Calculated properties

compound  symmetry  case  functional  remark  substitution energy [eV]
ScCuHfSe4  Imma, #74  Cu-site Ag, 1/4 substitution  r2SCAN  -  0.17
Ga3Al3AsSb5  Pm, #6  Ga-site In (site 1 of 3), 1/6 substitution  LDA  doubtful: it includes the strain energy of another functional's geometry  0.12
In7P6As  R3m  Ge substituting for In (site 2 of 7), 1 in 21  PET-OMat-S (machine-learned potential)  -  0.76
In6NP5  Pmm2  Sn substituting for In (site 4 of 4), 1 in 12  r2SCAN  doubtful  0.92